With HSE06@PBE, we obtain for W3MoSe8 [P-6m2] (+3% uniaxial strain along [11-20]) (remark: doubtful: the k-points may have missed a band edge, or a crossing of bands) a theoretical band gap of 1.31 eV.